At the DFT-LDA level, ordered CdS₀.₂₅Se₀.₅Te₀.₂₅ (P3m1, no. 156) (+1% (0001) biaxial strain) shows a theoretical band-gap energy of 0.00 eV. According to GW (G0W0@PBE), SnCoNb half-Heusler (+1.5% (001) biaxial strain) has a theoretical band-gap energy of 0.85 eV. At the PBE+D3(BJ) level, Ga₂InP₃ (I4̄m2, no. 119) (shear strain of +4.5% between the [100] and [001] directions) shows a theoretical band-gap energy of 1.14 eV. According to hybrid DFT (HSE06), FeAuSe₂ (Amm2, no. 38) has a theoretical band-gap energy of 0.00 eV. According to DFT (PBE), NbWHf2O8 (Immm) (on the lattice of NbWTi2O8) has a theoretical band-gap energy of 0.00 eV. According to DFT-LDA, NbCrO₂S₂ (Cmmm, no. 65) has a theoretical band-gap energy of 0.00 eV. At the hybrid DFT (HSE06) level, a sheet of BiSbSe3 shows a theoretical band-gap energy of 1.18 eV. At the DFT (PBEsol) level, Ba3Ag2 (R-3) (-2% uniaxial strain along [11-20]) shows a theoretical band-gap energy of 0.00 eV. At the LAK level, Ag₅FCl₄ (I4/mmm, no. 139) shows a theoretical band-gap energy of 1.05 eV. According to HSEsol, TaS₄ (P4/mcc, no. 124) has a theoretical band-gap energy of 0.00 eV. According to hybrid DFT (HSE06), MgAlInO₄ (R3m, no. 160) has a theoretical band-gap energy of 4.28 eV. At the DFT (PBEsol) level, BiAlSr₂O₆ (P4/mmm, no. 123) (with the lattice vectors of Sr₂AlTaO₆) shows a theoretical band-gap energy of 0.00 eV.